Calculated properties

Crystal  Symmetry  Method  Remark  Result
LuPo  P6_3/mmc, No. 194  TM  doubtful  average electron speed at the Fermi level 4.163 10⁵ m/s
La3RuSn  Pm-3m, No. 221  HSE06 hybrid DFT  -  average DOS within approximately ±0.2 eV of the Fermi level 0.380 states/eV per atom